At the DFT-PBE level, Ti2SiGe [Cmmm] shows a ΔHf of -0.49 eV atom⁻¹.
According to DFT-PBE, HfZrO4 [Pc] (remark: doubtful: it includes the strain energy of another functional's geometry) has a ΔHf of -3.43 eV atom⁻¹.
As measured, GeSe (Pnma) has a formation enthalpy of -50.3 kJ/mol, or -0.26066 eV/atom (298.15 K). At the rev-vdW-DF2 level, α-germanium selenide [No. 62] shows a ΔHf of -0.26 eV atom⁻¹.
At the PET-OMat-S+D3(BJ) (machine-learned potential) level, GaScN2 [No. 5] shows a ΔHf of -1.11 eV atom⁻¹.
At the PBE+D3(BJ) level, Al6P3Sb2As [No. 5] (remark: doubtful: it includes the strain energy of another functional's geometry) shows a ΔHf of -0.33 eV atom⁻¹.
At the DFT (LDA) level, a sheet of Ge2TeSe (remark: doubtful: it includes the strain energy of another functional's geometry) shows a ΔHf of 0.01 eV atom⁻¹.
At the PBE+D3(BJ) level, MoW2ReTe8 [No. 6] shows a ΔHf of -0.10 eV atom⁻¹.
According to PET-MAD-S 1.6 (machine-learned potential), In3SbS4 [No. 217] has a ΔHf of -0.25 eV atom⁻¹.
At the DFT (LDA) level, yttrium niobate [No. 13] (remark: doubtful: it includes the strain energy of another functional's geometry) shows a ΔHf of -3.61 eV atom⁻¹.
According to DFT (LDA), In5As3Sb2 [No. 119] (remark: doubtful: it includes the strain energy of another functional's geometry) has a ΔHf of -0.15 eV atom⁻¹.
As measured, Bi2Pb2Te5 (P-3m1) has a formation enthalpy of -225 kJ/mol, or -0.259 eV/atom. At the PET-OMAD-S (machine-learned potential) level, Bi2Pb2Te5 [No. 8] shows a ΔHf of -0.23 eV atom⁻¹.
At the MACE-MPA-0 (machine-learned potential) level, Al2B4P3N3 [No. 5] shows a ΔHf of -0.29 eV atom⁻¹.
According to DFT-PBE, Heusler SnNi2Li has a ΔHf of -0.26 eV atom⁻¹.
According to DFT (LDA), Co6FeMnSi8 [No. 146] (remark: doubtful: it includes the strain energy of another functional's geometry) has a ΔHf of -0.72 eV atom⁻¹.
According to DFT-PBE, Ga5InAs6 [No. 8] has a ΔHf of -0.32 eV atom⁻¹.
According to DFT (LDA), TaNbW2Mo2 [Amm2] (remark: doubtful: it includes the strain energy of another functional's geometry) has a ΔHf of -0.07 eV atom⁻¹.
At the MACE-MPA-0+D3(BJ) (machine-learned potential) level, Ag4BrClI2 [No. 107] (remark: doubtful: it relaxed to a cell whose proportions differ from the given one's by over 8%) shows a ΔHf of -0.45 eV atom⁻¹.
At the WC level, TaY3O7 [No. 63] (remark: doubtful: it includes the strain energy of another functional's geometry) shows a ΔHf of -3.48 eV atom⁻¹.
According to SevenNet-0 (machine-learned potential), a sheet of TiZrTe4 has a ΔHf of -0.82 eV atom⁻¹.
At the optB88-vdW level, NbTa2N3 [No. 143] (remark: doubtful: it includes the strain energy of another functional's geometry) shows a ΔHf of -1.45 eV atom⁻¹.
According to WC, CuNi [No. 12] (remark: doubtful: it includes the strain energy of another functional's geometry) has a ΔHf of 0.04 eV atom⁻¹.
At the DFT-PBE level, ScLuGd2O6 [No. 14] (remark: doubtful) shows a ΔHf of -3.46 eV atom⁻¹.
At the DFT (LDA) level, TiSnS2Se2 [Cm] (remark: doubtful: it includes the strain energy of another functional's geometry) shows a ΔHf of -0.79 eV atom⁻¹.
At the DFT-r2SCAN level, La3Pd2 [R-3] shows a ΔHf of -0.69 eV atom⁻¹.